Computed values

Crystal, Case, Theory, Remark, +5/+4 transition level above the VBM of bixbyite In2O3 [eV], +4/+2 transition level above the VBM of bixbyite In2O3 [eV]
an O vacancy with added N near the interface of amorphous Al2O3 on bixbyite In2O3(001), 7.3 Å into the bixbyite In2O3 from interface 1, HSE, one site in one model; the defect moves or rebonds away from this site; an unsure charge correction; this method missed its lab check, 0.70, 1.45